At the optB86b-vdW level, CaPbSr [Pnma] shows a magnetic moment of 0.00 μB per atom.
At the DFT (r2SCAN) level, Mn5O8 [C2/m] (start: r²SCAN) shows a band gap of the r2SCAN run from which G0W0 starts of 0.82 eV.